Simulation summary

| Crystal | Case | Theory | Remark | Reaction energy relative to isolated adsorbed species, without coadsorbate interactions [eV] |
|---|---|---|---|---|
| reaction Hdmap* → dmap* + H* on Ni/Si-terminated NiSi(010) (axes b < a < c) | Hdmap: 1-dimethylamino-2-propanol, dmap: 1-dimethylamino-2-propoxide | optB88-vdW//rev-vdW-DF2 | not checked against measurements | -1.33 |